DFT results

optPBE-vdW run on scandium rhodium cobalt silicide ScRhCoSi2 [I-4m2, No. 119], (100) slab, t_film = 7.7 Å finished: vacuum work function = 4.58 eV
HSE run on intermetallic Sr2Pd2Ga [Immm, No. 71], (100) slab, t_film = 8.6 Å finished: calculated electronic band gap = 0.00 eV
r²SCAN run on intermetallic Co7Al [Fm-3m, No. 225], neutral interstitial boron, supercell of 32 atoms finished: mean density of states in a window of roughly ±0.4 eV centred on EF = 0.764 states/eV per atom, spin polarization ratio near the Fermi energy = -62.11 %, largest local magnetic moment (spin contribution) = 1.930 μB
AM05 run on intermetallic PtCu3 [Pm-3m, No. 221], (111) slab, t_film = 6.4 Å (remark: doubtful) finished: mean density of states in a window of roughly ±0.2 eV centred on EF = 0.319 states/eV per atom
HSE run on mercury indium chloride HgInCl [I4/mmm, No. 139] finished: mean density of states in a window of roughly ±0.4 eV centred on EF = 0.069 states/eV per atom
GGA-PBEsol run on RbAgZnS2 [Cmme], neutral Zn vacancy, 40-atom cell, from the pure elements finished: formation energy E_f = 3.32 eV
HSE run on InAlAsSb [P3m1, No. 156], neutral aluminum-on-arsenic antisite, 36-atom supercell, referenced to the pure elements (remark: doubtful: it includes the strain energy of another functional's geometry) finished: formation energy E_f = 3.10 eV
r²SCAN run on Cd2HgSSe2 [I-4m2], (100) surface, 8.5 Å film finished: E_surf = 0.31 J/m^2
rev-vdW-DF2 run on YAsS4 [P-1], sheet, 1 layer finished: formation energy from the elements = -0.91 eV/atom
HSE run on alpha-quartz SiO2 [P3221, No. 154], lithium incorporated on the silicon sublattice, Li doping level: 16.7% finished: total spin magnetic moment of the cell = 3 μB, largest local magnetic moment (spin contribution) = 0.652 μB
r²SCAN run on intermetallic Ta2Ni3Zn [P63/mmc, No. 194], vanadium incorporated on the tantalum sublattice, substituted fraction x = 1/12 finished: mean density of states in a window of roughly ±0.4 eV centred on EF = 0.861 states/eV per atom, spin polarization ratio near the Fermi energy = 10.84 %, total spin magnetic moment of the cell = 11.62 μB, largest local magnetic moment (spin contribution) = 2.042 μB
GGA-PBEsol run on cesium gold hydride Cs2AuH5 [I4mm, No. 107], (100) slab, t_film = 12.4 Å finished: electron affinity χ = 1.73 eV
HSE run on palladium indium antimonide Pd2InSb [P21/c, No. 14], (001) slab, t_film = 6.1 Å finished: mean density of states in a window of roughly ±0.2 eV centred on EF = 0.198 states/eV per atom
HSE run on intermetallic ZrPd6Zn [P4/mmm, No. 123], neutral zinc vacancy, 32-atom supercell, referenced to the pure elements (remark: doubtful: it includes the strain energy of another functional's geometry) finished: formation energy E_f = 2.86 eV
HSE03 run on intermetallic Mg14CrGa [P-6m2, No. 187], neutral chromium-on-magnesium antisite (next to 1 Cr, 1 Ga and 10 Mg), supercell of 32 atoms finished: mean density of states in a window of roughly ±0.4 eV centred on EF = 0.335 states/eV per atom, spin polarization ratio near the Fermi energy = -7.14 %, total spin magnetic moment of the cell = 12.99 μB, largest local magnetic moment (spin contribution) = 4.342 μB
HSE run on lanthanum aluminum indium selenide La2AlInSe4 [Pm, No. 6] finished: crystal density = 5.968 g cm⁻³, mean nearest-neighbour (NN) spacing = 2.724 Å, average distance from In to the nearest atom = 2.649 Å, average distance from Al to the nearest atom = 2.464 Å